DFT results

According to RPBE, diffusion of the interstitial B along the (113) twin boundary in C54 TiSi2 (with a the shortest axis and c the longest) (remark: not checked against measurements) has a segregation energy of the defect from the TiSi2 lattice interior (negative = trapped at the boundary) of -0.72 eV.